Relaxed structures from a DFT study of an O vacancy near the interface of Al2SiO5 on GaN(0001)

They can include metastable forms and reference structures, such as a clean host or a free molecule. Learned potentials proposed many of the starting structures, and made any amorphous part.

A periodic cell (Al30Ga75H4N75O75Si15, charge +2), relaxed in r2SCAN:
274
Lattice="11.4785 0 0 -0.4415 11.47 0 0.5053 -0.5656 23.5528" pbc="T T T"
N 3.575 0.913 0.041
N 0.45 1.655 0.079
N 2.677 3.957 0.097
N 8.057 5.544 0.098
N 10.269 7.84 0.078
N 7.223 8.585 0.068
N 0.983 10.127 0.051
N 9.368 10.859 0.095
Ga 8.447 0.715 0.502
Ga 5.375 1.477 0.497
Ga 3.622 7.521 0.538
Ga 7.554 3.723 0.556
Ga 4.488 4.505 0.59
Ga 1.407 5.295 0.641
Ga 9.858 6.002 0.628
Ga 6.674 6.81 0.64
Ga 5.837 9.821 0.571
Ga 2.806 10.544 0.595
Ga 2.23 2.184 0.694
Ga 10.668 3 0.654
Ga 0.577 8.322 0.665
Ga 8.923 9.071 0.74
Ga -0.343 11.369 0.728
N 8.464 0.681 2.495
N 5.391 1.437 2.488
N 7.588 3.736 2.532
N 3.607 7.555 2.548
N 5.84 9.872 2.545
N 2.285 2.187 2.625
N 10.678 2.978 2.608
N 4.5 4.492 2.568
N 1.417 5.292 2.601
N 9.814 6.038 2.593
N 6.712 6.803 2.606
N 0.551 8.326 2.607
N 2.749 10.61 2.567
N 8.937 9.093 2.664
N -0.356 11.37 2.654
Ga 6.707 0.18 3.17
Ga 3.639 0.919 3.192
Ga 0.519 1.697 3.244
Ga 8.9 2.463 3.176
Ga 5.823 3.221 3.163
Ga 2.741 3.993 3.195
Ga 11.133 4.765 3.22
Ga 8.037 5.52 3.19
Ga 4.934 6.282 3.176
Ga 1.876 7.06 3.24
Ga 10.267 7.812 3.245
Ga 7.147 8.586 3.216
Ga 4.072 9.332 3.178
Ga 0.997 10.107 3.239
Ga 9.34 10.893 3.235
N 6.716 0.179 5.146
N 8.917 2.462 5.146
N 5.83 3.228 5.137
N 4.941 6.29 5.149
N 3.631 0.93 5.162
N 0.534 1.696 5.199
N 2.739 3.992 5.164
N 11.137 4.764 5.182
N 8.046 5.526 5.165
N 1.864 7.067 5.201
N 10.265 7.829 5.213
N 7.156 8.592 5.191
N 4.07 9.349 5.158
N 0.984 10.114 5.201
N 9.357 10.888 5.201
Ga 11.578 -0.087 5.816
Ga 8.47 0.694 5.793
Ga 5.391 1.453 5.777
Ga 2.309 2.21 5.793
Ga 10.683 2.976 5.777
Ga 7.593 3.737 5.764
Ga 4.507 4.508 5.768
Ga 1.43 5.274 5.792
Ga 9.812 6.037 5.79
Ga 6.701 6.794 5.767
Ga 3.641 7.567 5.797
Ga 0.554 8.341 5.84
Ga 8.924 9.096 5.803
Ga 5.823 9.869 5.789
Ga 2.753 10.621 5.809
N 5.391 1.458 7.741
N 10.696 2.98 7.739
N 7.601 3.742 7.734
N 4.506 4.515 7.739
N 6.698 6.795 7.742
N 11.577 -0.089 7.798
N 8.48 0.699 7.768
N 2.307 2.209 7.769
N 1.439 5.285 7.754
N 9.828 6.048 7.768
N 3.646 7.569 7.761
N 0.565 8.357 7.832
N 8.935 9.094 7.81
N 5.821 9.87 7.769
N 2.742 10.624 7.786
Ga 11.162 4.754 8.345
Ga 8.041 5.533 8.32
Ga 7.132 8.573 8.334
Ga 6.705 0.192 8.37
Ga 3.639 0.935 8.391
Ga 0.533 1.71 8.376
Ga 8.938 2.492 8.367
Ga 5.824 3.248 8.355
Ga 2.751 4.002 8.372
Ga 4.938 6.281 8.4
Ga 1.901 7.056 8.398
Ga 10.287 7.818 8.38
Ga 4.052 9.341 8.417
Ga 9.361 10.908 8.37
Ga 0.997 10.15 8.475
N 6.704 0.202 10.336
N 0.513 1.703 10.342
N 8.958 2.511 10.34
N 5.823 3.266 10.311
N 2.737 4.005 10.346
N 11.183 4.76 10.302
N 8.061 5.552 10.269
N 7.148 8.559 10.332
N 3.644 0.94 10.357
N 4.938 6.271 10.395
N 1.921 7.061 10.362
N 4.046 9.327 10.38
N 9.324 10.896 10.4
N 10.301 7.832 10.469
N 0.989 10.184 10.509
Ga 8.905 9.089 10.704
Ga 8.441 0.75 10.938
Ga 5.391 1.481 10.945
Ga 2.292 2.209 10.884
Ga 7.595 3.785 10.871
Ga 1.445 5.293 10.943
Ga 9.83 5.989 10.855
Ga 6.72 6.764 10.921
Ga 5.819 9.881 10.914
Ga 11.516 -0.038 11.041
Ga 10.719 3.006 10.977
Ga 4.49 4.487 11.021
Ga 0.642 8.349 10.997
Ga 3.663 7.564 11.083
Ga 2.822 10.652 11.125
O 7.545 3.832 12.732
O 9.769 5.492 12.669
O 5.794 9.664 12.676
O 8.304 1.052 12.795
O 5.467 1.825 12.809
O 2.26 2.049 12.752
O 1.208 5.524 12.85
O 6.735 6.416 12.765
O 1.221 8.241 12.781
O 11.071 0.398 12.853
O 11.161 3.14 12.877
O 4.096 4.175 12.875
O 3.375 10.771 12.879
O 3.759 7.204 13.03
Al 7.115 2.245 13.427
Al 0.636 1.742 13.519
Al 11.2 4.8 13.475
Al 8.107 5.442 13.501
Al 3.888 2.333 13.574
H 9.667 7.06 13.66
O 8.154 9.99 13.731
Al 9.49 0.155 13.801
Al 2.165 6.702 13.825
Al 5.441 6.996 13.867
O 8.843 7.204 14.143
Si 6.483 9.756 14.098
Si 0.681 8.937 14.166
O 10.61 9.207 14.18
Si 4.339 4.861 14.423
O 1.468 10.298 14.447
Si 2.963 10.963 14.412
O 6.196 8.292 14.75
O 3.532 1.069 14.786
Al 9.035 8.826 14.766
O 7.291 2.315 15.094
O 4.271 3.328 15.093
O 8.415 4.758 15.063
O 2.903 5.487 15.076
O 1.094 7.584 15.065
O 6.105 10.942 15.087
O 0.778 1.651 15.179
O 11.051 5.282 15.199
O 9.677 0.624 15.408
O 3.628 10.34 15.819
Si 9.641 4.823 16.037
O 8.614 9.269 16.314
Al 11.526 6.771 16.463
Al 3.851 2.254 16.57
Si 6.787 2.397 16.573
Al 5.278 10.995 16.628
Al 1.156 0.978 16.667
O 5.46 1.408 16.749
O 9.991 3.407 16.785
O 1.549 3.545 16.935
O 0.834 10.693 16.896
Al 9.509 1.211 16.973
Al 2.672 4.939 16.955
O 9.712 6.153 17.012
O 6.549 3.84 17.187
O 11.141 8.281 17.246
O 2.8 1.035 17.336
O 1.436 6.203 17.39
Al 2.71 10.674 17.399
O 7.851 1.588 17.56
O 3.944 3.767 17.646
Al 11.538 3.297 17.71
O 3.886 6.563 17.654
O 6.705 6.737 17.744
O 6.574 10.087 17.73
Si 8.183 9.667 17.777
O 11.25 1.42 17.876
Si 0.429 9.48 17.919
O 2.047 9.05 18.125
O 9.417 -0.336 18.177
O 4.276 10.773 18.191
Al 8.401 6.707 18.267
Al 2.432 7.315 18.419
Si 5.3 6.845 18.51
Al 5.476 4.008 18.564
O 8.497 8.426 18.753
O 11.22 4.153 19.174
O 4.966 8.265 19.247
Al 5.478 10.013 19.212
O 11.283 10.2 19.19
Al 10.753 0.129 19.267
O 8.74 5.302 19.315
Al 7.52 1.704 19.416
O 9.12 2.554 19.536
O 5.319 5.518 19.525
O 6.151 2.763 19.613
Si 9.692 4.108 19.73
O 7.14 0.022 19.946
O 2.066 6.951 20.021
O 10.658 0.882 20.909
O 5.358 9.99 21.07
O 1.731 -0.373 21.316
O 1.377 2.565 21.328
O 10.093 3.829 21.344
O 2.31 4.713 21.309
O 9.381 7.269 21.308
O 6.347 7.455 21.339
O 7.61 1.925 21.363
O 4.578 2.579 21.426
O 2.912 9.032 21.366
O 8.042 9.804 21.355
Al 9.4 2.135 21.537
Si 6.203 2.901 21.531
O 6.666 4.44 21.491
Al 5.641 5.841 21.499
O 0.306 6.035 21.488
Si 2.387 6.346 21.48
O 4.03 6.665 21.502
Al 4.59 8.418 21.541
O 0.211 8.651 21.461
Si 6.765 10.766 21.479
Al 0.442 4.23 21.602
Al 7.918 8.092 21.726
Al 0.805 0.982 21.774
Al 3.023 3.191 21.799
Si 1.506 9.588 21.824
Si 10.865 7.313 21.872
H 4.028 0.351 22.573
H 8.531 4.996 22.63
H 9.879 10.209 22.629
N 7.172 -0.365 23.257
N 9.447 1.924 23.438
N 6.293 2.678 23.435
N 2.304 6.515 23.38
N 11.677 4.17 23.539
N 5.459 5.7 23.537
N 4.62 8.726 23.503

A periodic cell (Al30Ga75H4N75O75Si15), relaxed in r2SCAN:
274
Lattice="11.4785 0 0 -0.4415 11.47 0 0.5053 -0.5656 23.5528" pbc="T T T"
N 3.592 0.925 0.03
N 7.242 8.605 0.042
N 1.001 10.137 0.04
N 0.471 1.664 0.061
N 2.699 3.964 0.085
N 8.078 5.555 0.079
N 10.288 7.848 0.066
N 9.386 10.873 0.078
Ga 8.464 0.728 0.498
Ga 5.389 1.495 0.497
Ga 7.575 3.735 0.549
Ga 3.641 7.535 0.537
Ga 10.689 3.006 0.648
Ga 4.51 4.517 0.584
Ga 1.423 5.298 0.631
Ga 9.88 6.006 0.614
Ga 6.698 6.827 0.625
Ga 5.854 9.832 0.562
Ga 2.825 10.555 0.592
Ga 2.247 2.193 0.69
Ga 0.593 8.332 0.658
Ga 8.94 9.082 0.723
Ga -0.326 11.38 0.719
N 8.475 0.69 2.481
N 5.401 1.447 2.479
N 7.602 3.742 2.517
N 3.62 7.563 2.535
N 5.851 9.882 2.529
N 2.296 2.194 2.615
N 10.693 2.982 2.594
N 4.513 4.5 2.555
N 1.431 5.297 2.583
N 9.83 6.041 2.571
N 6.726 6.812 2.583
N 0.567 8.335 2.591
N 8.95 9.101 2.64
N 2.762 10.62 2.555
N -0.341 11.38 2.636
Ga 6.719 0.188 3.17
Ga 3.649 0.927 3.197
Ga 8.914 2.47 3.176
Ga 5.837 3.231 3.164
Ga 2.754 3.999 3.197
Ga 11.147 4.769 3.216
Ga 8.049 5.528 3.183
Ga 4.949 6.291 3.174
Ga 1.889 7.064 3.235
Ga 10.278 7.818 3.233
Ga 7.159 8.595 3.207
Ga 4.084 9.342 3.178
Ga 1.009 10.117 3.237
Ga 9.354 10.9 3.226
Ga 0.532 1.703 3.251
N 6.723 0.185 5.134
N 8.927 2.466 5.135
N 5.837 3.234 5.124
N 8.051 5.527 5.142
N 4.949 6.294 5.135
N 4.075 9.355 5.144
N 3.635 0.935 5.156
N 0.541 1.699 5.197
N 2.746 3.993 5.156
N 11.148 4.762 5.163
N 1.873 7.066 5.181
N 10.272 7.832 5.181
N 7.159 8.597 5.16
N 0.992 10.125 5.186
N 9.367 10.893 5.173
Ga 11.576 -0.086 5.831
Ga 8.485 0.693 5.797
Ga 5.396 1.458 5.78
Ga 2.314 2.213 5.813
Ga 10.691 2.981 5.791
Ga 7.601 3.74 5.768
Ga 4.513 4.513 5.773
Ga 1.436 5.275 5.798
Ga 9.821 6.039 5.78
Ga 6.712 6.802 5.769
Ga 3.646 7.573 5.798
Ga 0.56 8.346 5.828
Ga 8.927 9.102 5.796
Ga 5.832 9.87 5.793
Ga 2.76 10.624 5.82
N 8.497 0.69 7.748
N 5.384 1.466 7.728
N 10.699 2.982 7.743
N 7.604 3.736 7.724
N 4.504 4.515 7.726
N 1.438 5.281 7.747
N 9.833 6.041 7.724
N 6.706 6.799 7.722
N 3.645 7.572 7.745
N 11.566 -0.09 7.797
N 2.305 2.211 7.782
N 0.57 8.364 7.782
N 8.929 9.096 7.751
N 5.826 9.872 7.75
N 2.749 10.624 7.785
Ga 8.053 5.537 8.313
Ga 6.715 0.2 8.351
Ga 3.641 0.932 8.412
Ga 0.526 1.702 8.4
Ga 8.938 2.476 8.377
Ga 5.824 3.252 8.365
Ga 2.754 4.01 8.398
Ga 11.156 4.764 8.364
Ga 4.943 6.287 8.397
Ga 1.891 7.064 8.394
Ga 10.276 7.828 8.362
Ga 7.154 8.581 8.366
Ga 4.066 9.337 8.433
Ga 9.35 10.868 8.426
Ga 0.992 10.146 8.472
N 8.075 5.549 10.245
N 6.707 0.228 10.278
N 8.952 2.489 10.339
N 5.816 3.27 10.312
N 11.172 4.761 10.319
N 1.896 7.065 10.33
N 10.309 7.817 10.298
N 7.14 8.563 10.311
N 3.637 0.932 10.379
N 0.505 1.698 10.368
N 2.743 4.014 10.369
N 4.931 6.271 10.353
N 4.058 9.316 10.391
N 9.308 10.852 10.407
N 0.979 10.184 10.483
Ga 5.399 1.473 10.949
Ga 2.289 2.216 10.902
Ga 7.599 3.79 10.858
Ga 9.834 6.046 10.855
Ga 6.709 6.771 10.892
Ga 0.58 8.337 10.945
Ga 5.84 9.883 10.898
Ga 8.441 0.71 10.959
Ga 10.7 3.011 10.983
Ga 4.506 4.519 11.05
Ga 1.44 5.311 10.97
Ga 8.91 9.013 11.007
Ga 11.484 -0.061 11.052
Ga 3.637 7.537 11.111
Ga 2.807 10.618 11.124
H 9.026 8.624 12.483
O 5.967 10.298 12.62
O 7.6 3.802 12.708
O 9.794 5.692 12.707
O 6.766 6.308 12.676
O 0.956 8.244 12.748
O 8.337 1.043 12.83
O 5.453 1.83 12.809
O 2.238 2.12 12.769
O 11.076 0.367 12.905
O 11.106 3.173 12.89
O 4.194 4.21 12.917
O 1.203 5.485 12.877
O 3.591 7.123 12.904
O 3.27 10.605 12.904
Al 7.121 2.235 13.412
Al 0.605 1.781 13.52
Al 11.153 4.854 13.486
Al 8.194 5.419 13.501
Al 3.883 2.343 13.616
Al 2.202 6.653 13.827
Al 9.485 0.133 13.884
O 8.114 10.029 14.008
Si 6.421 10.006 14.1
Si 0.549 8.842 14.19
Al 6.205 6.931 14.262
Si 4.464 4.912 14.441
Si 2.835 10.902 14.409
O 10.482 8.817 14.503
O 1.31 10.248 14.46
O 8.023 6.98 14.607
O 5.889 8.573 14.612
O 3.449 1.014 14.726
Al 8.8 8.563 14.844
O 8.747 4.478 14.884
O 7.161 2.37 15.084
O 4.225 3.345 15.132
O 3.039 5.553 15.111
O 1.186 7.564 15.077
O 6.474 -0.339 15.16
O 0.751 1.699 15.193
O 11.189 5.27 15.259
O 9.699 0.709 15.461
O 3.532 10.34 15.844
Si 9.763 4.766 16.029
Al 0.111 6.776 16.42
O 8.594 9.164 16.419
Al 1.08 0.856 16.602
Si 6.698 2.434 16.571
Al 5.622 -0.387 16.654
Al 3.688 2.368 16.663
O 5.343 1.5 16.827
O 10.1 3.378 16.853
O 1.727 3.534 16.915
Al 2.776 5.022 16.935
O 0.772 10.607 16.909
Al 9.501 1.348 16.999
O 9.689 6.127 16.95
O 6.578 3.899 17.189
O 2.706 1.01 17.325
O 1.476 6.188 17.398
O 11.169 8.163 17.4
Al 2.658 10.663 17.415
O 7.797 1.624 17.538
Al 11.703 3.263 17.701
O 3.985 3.853 17.731
O 3.907 6.613 17.684
O 6.709 6.776 17.721
Si 8.147 9.684 17.826
O 6.538 10.13 17.759
O 11.298 1.401 17.889
Si 0.403 9.431 17.985
O 9.379 -0.3 18.212
Al 8.43 6.739 18.223
O 2.037 9.061 18.195
O 4.221 10.804 18.221
Al 2.423 7.322 18.433
Si 5.324 6.895 18.525
Al 5.535 4.067 18.58
O 8.437 8.441 18.839
O 11.314 4.115 19.165
Al 5.454 10.061 19.221
O 11.246 10.191 19.226
Al 10.747 0.144 19.255
O 8.821 5.313 19.27
O 4.979 8.302 19.282
Al 7.543 1.73 19.392
O 9.165 2.548 19.469
O 5.379 5.573 19.543
O 6.199 2.816 19.626
Si 9.759 4.098 19.669
O 7.11 0.074 19.963
O 2.076 6.956 20.038
O 10.681 0.897 20.905
O 5.36 10.022 21.083
O 1.753 -0.37 21.302
O 7.66 1.971 21.346
O 1.416 2.566 21.308
O 10.123 3.824 21.298
O 2.333 4.722 21.306
O 9.398 7.292 21.301
O 6.362 7.486 21.343
O 8.051 9.849 21.347
O 4.612 2.607 21.413
O 2.933 9.041 21.358
Al 9.436 2.147 21.533
Si 6.241 2.931 21.517
O 6.702 4.473 21.498
Al 5.671 5.867 21.503
O 0.301 6.029 21.473
Si 2.419 6.352 21.488
O 4.055 6.677 21.5
Al 4.614 8.433 21.524
O 0.239 8.648 21.454
Si 6.766 10.799 21.48
Al 0.466 4.232 21.572
Al 7.938 8.13 21.691
Al 0.831 0.988 21.758
Al 3.052 3.201 21.791
Si 1.527 9.592 21.816
Si 10.882 7.316 21.862
H 4.047 0.36 22.562
H 8.547 5.002 22.611
H 9.895 10.229 22.612
N 7.185 -0.342 23.254
N 9.47 1.935 23.43
N 6.317 2.693 23.421
N 2.32 6.523 23.37
N 11.697 4.171 23.515
N 5.478 5.715 23.529
N 4.636 8.737 23.492

A periodic cell (Al30Ga75H4N75O75Si15, charge +2), relaxed in r2SCAN:
274
Lattice="11.4785 0 0 -0.4415 11.47 0 0.5053 -0.5656 23.5528" pbc="T T T"
N 3.594 0.913 0.037
N 0.995 10.124 0.039
N 0.476 1.651 0.064
N 2.704 3.951 0.097
N 8.082 5.543 0.078
N 10.283 7.84 0.061
N 7.237 8.591 0.051
N 9.384 10.862 0.082
Ga 8.464 0.715 0.503
Ga 5.393 1.484 0.495
Ga 7.579 3.726 0.555
Ga 4.517 4.501 0.584
Ga 1.426 5.286 0.641
Ga 9.879 6.002 0.617
Ga 6.699 6.813 0.63
Ga 3.639 7.518 0.552
Ga 5.853 9.823 0.571
Ga 2.816 10.547 0.598
Ga 2.25 2.181 0.696
Ga 10.696 2.99 0.66
Ga 0.586 8.322 0.659
Ga 8.939 9.073 0.725
Ga -0.328 11.369 0.722
N 8.481 0.687 2.489
N 5.409 1.444 2.484
N 7.61 3.74 2.526
N 5.856 9.881 2.539
N 2.303 2.189 2.626
N 10.701 2.977 2.607
N 4.523 4.495 2.562
N 1.437 5.294 2.595
N 9.837 6.041 2.577
N 6.732 6.809 2.591
N 3.626 7.56 2.55
N 0.57 8.333 2.597
N 8.956 9.101 2.647
N 2.765 10.618 2.565
N -0.337 11.376 2.644
Ga 6.727 0.188 3.172
Ga 3.659 0.925 3.197
Ga 8.921 2.466 3.178
Ga 5.846 3.226 3.166
Ga 2.762 3.996 3.193
Ga 11.152 4.767 3.217
Ga 8.058 5.527 3.179
Ga 4.957 6.287 3.174
Ga 1.892 7.064 3.236
Ga 10.284 7.818 3.234
Ga 7.166 8.595 3.206
Ga 4.09 9.342 3.178
Ga 1.012 10.115 3.238
Ga 9.359 10.899 3.23
Ga 0.539 1.698 3.252
N 6.738 0.19 5.146
N 8.939 2.469 5.145
N 5.852 3.236 5.139
N 8.066 5.536 5.145
N 4.961 6.303 5.145
N 3.653 0.942 5.168
N 0.552 1.702 5.206
N 2.758 3.999 5.162
N 11.158 4.768 5.172
N 1.882 7.075 5.194
N 10.285 7.84 5.191
N 7.171 8.608 5.168
N 4.087 9.366 5.156
N 1.002 10.131 5.196
N 9.377 10.904 5.188
Ga 11.589 -0.08 5.832
Ga 8.493 0.701 5.807
Ga 5.415 1.459 5.784
Ga 2.325 2.218 5.798
Ga 10.703 2.985 5.786
Ga 7.621 3.751 5.758
Ga 4.527 4.519 5.76
Ga 1.446 5.282 5.786
Ga 9.833 6.048 5.776
Ga 6.73 6.812 5.753
Ga 3.657 7.586 5.788
Ga 0.57 8.355 5.829
Ga 8.941 9.111 5.793
Ga 5.846 9.88 5.79
Ga 2.768 10.633 5.813
N 10.716 2.992 7.75
N 7.633 3.762 7.723
N 4.524 4.533 7.733
N 9.85 6.057 7.732
N 6.731 6.821 7.714
N 11.587 -0.079 7.814
N 8.502 0.707 7.781
N 5.415 1.468 7.756
N 2.32 2.221 7.778
N 1.455 5.295 7.751
N 3.659 7.603 7.757
N 0.589 8.38 7.805
N 8.952 9.114 7.757
N 5.841 9.888 7.769
N 2.758 10.646 7.799
Ga 5.862 3.268 8.326
Ga 11.169 4.776 8.349
Ga 8.071 5.561 8.307
Ga 4.973 6.318 8.348
Ga 6.736 0.196 8.388
Ga 3.656 0.955 8.393
Ga 0.543 1.715 8.395
Ga 8.956 2.502 8.378
Ga 2.766 4.014 8.363
Ga 1.905 7.074 8.371
Ga 10.29 7.842 8.362
Ga 7.18 8.599 8.351
Ga 4.079 9.375 8.415
Ga 9.368 10.888 8.425
Ga 1.009 10.162 8.478
N 5.867 3.297 10.28
N 11.198 4.779 10.313
N 8.088 5.596 10.253
N 4.962 6.324 10.328
N 1.924 7.068 10.348
N 10.336 7.835 10.31
N 7.171 8.593 10.298
N 6.723 0.205 10.384
N 3.666 0.969 10.377
N 0.53 1.715 10.372
N 8.968 2.536 10.355
N 2.765 4.013 10.356
N 4.065 9.376 10.42
N 9.327 10.89 10.407
N 1.014 10.201 10.558
Ga 5.428 1.53 10.904
Ga 2.302 2.227 10.902
Ga 7.634 3.849 10.885
Ga 4.543 4.54 10.896
Ga 1.458 5.297 10.934
Ga 9.856 6.06 10.865
Ga 6.751 6.806 10.889
Ga 0.596 8.344 10.939
Ga 5.874 9.867 10.923
Ga 8.482 0.764 10.969
Ga 10.729 3.032 10.983
Ga 3.654 7.578 10.982
Ga 8.943 9.052 11.004
Ga 11.491 -0.032 11.068
Ga 2.836 10.695 11.134
H 9.031 8.697 12.479
O 7.488 3.977 12.716
O 9.788 5.611 12.674
O 8.284 1.134 12.828
O 5.443 1.885 12.777
O 2.278 2.011 12.794
O 4.272 4.644 12.766
O 6.623 6.576 12.768
O 0.993 8.085 12.771
O 5.782 9.443 12.759
O 11.036 0.424 12.899
O 11.182 3.186 12.883
O 1.32 5.436 12.899
O 3.713 7.418 13.009
O 3.421 11.094 13.002
Al 7.105 2.392 13.403
Al 0.597 1.769 13.547
Al 11.173 4.864 13.467
Al 5.46 7.715 13.459
Al 3.873 1.585 13.564
Al 8.152 5.692 13.61
Al 2.132 6.812 13.736
Al 9.443 0.218 13.882
O 8.025 10.126 13.953
Si 3.737 4.444 14.192
Si 0.523 8.818 14.171
Si 6.42 9.888 14.258
O 1.518 10.06 14.292
O 10.528 9.271 14.351
O 8.585 7.145 14.464
Si 2.919 10.764 14.563
Al 8.933 8.738 14.812
O 3.948 3.068 14.906
O 8.523 4.568 14.943
O 6 8.466 14.932
O 3.298 0.835 15.032
O 6.271 -0.353 15.063
O 7.028 2.337 15.069
O 3.039 5.573 15.065
O 1.044 7.514 15.075
O 0.744 1.655 15.219
O 11.118 5.192 15.236
O 9.63 0.768 15.461
O 3.57 10.143 15.947
Si 9.658 4.74 15.996
O 8.655 9.398 16.353
Al 11.491 6.676 16.474
Al 1.014 0.739 16.606
Si 6.607 2.411 16.569
Al 3.513 2.269 16.721
Al 5.184 11.064 16.71
O 5.238 1.48 16.802
O 10.035 3.317 16.753
O 0.767 10.483 16.754
O 1.764 3.493 16.859
Al 9.436 1.396 17.015
O 9.699 6.056 16.987
Al 2.784 5.007 17.061
O 6.522 3.881 17.167
O 1.45 6.158 17.395
O 11.111 8.124 17.37
O 2.586 0.919 17.475
O 7.695 1.572 17.509
Al 2.648 10.61 17.509
Al 11.673 3.211 17.571
O 3.982 3.786 17.683
O 3.864 6.539 17.684
O 6.517 10.134 17.726
O 11.267 1.373 17.84
O 6.7 6.7 17.755
Si 8.149 9.725 17.797
Si 0.355 9.4 17.919
Al 8.414 6.691 18.242
O 1.983 9.031 18.212
O 9.317 -0.258 18.259
O 4.216 10.811 18.272
Si 5.307 6.848 18.523
Al 2.396 7.305 18.452
Al 5.522 4.032 18.588
O 8.435 8.433 18.735
O 11.289 4.094 19.009
O 11.237 10.233 19.126
Al 10.718 0.171 19.25
O 4.95 8.275 19.218
Al 5.453 10.024 19.235
O 9.171 2.501 19.347
O 8.807 5.266 19.278
Al 7.539 1.696 19.387
O 5.314 5.529 19.547
O 6.197 2.788 19.621
Si 9.772 4.044 19.6
O 7.084 0.05 19.976
O 2.068 6.918 20.047
O 10.681 0.887 20.91
O 5.36 9.973 21.086
O 10.169 3.76 21.223
O 1.739 -0.395 21.287
O 7.694 1.983 21.317
O 1.422 2.553 21.317
O 2.331 4.707 21.326
O 9.386 7.279 21.287
O 6.35 7.467 21.332
O 8.045 9.817 21.335
O 4.621 2.603 21.416
O 0.228 8.631 21.436
O 2.924 9.014 21.363
Si 6.252 2.923 21.511
O 6.701 4.466 21.491
Al 5.66 5.849 21.512
O 0.284 6.003 21.476
Si 2.416 6.336 21.505
O 4.048 6.665 21.514
Si 6.761 10.764 21.483
Al 9.455 2.121 21.563
Al 0.473 4.212 21.611
Al 4.599 8.414 21.571
Al 7.927 8.104 21.706
Al 0.839 0.973 21.757
Al 3.059 3.185 21.802
Si 1.516 9.573 21.814
Si 10.871 7.298 21.853
H 4.048 0.35 22.568
H 8.543 4.995 22.609
H 9.895 10.218 22.616
N 7.186 -0.358 23.252
N 9.475 1.925 23.446
N 6.329 2.677 23.415
N 2.316 6.51 23.382
N 11.693 4.158 23.532
N 5.478 5.702 23.538
N 4.631 8.725 23.515
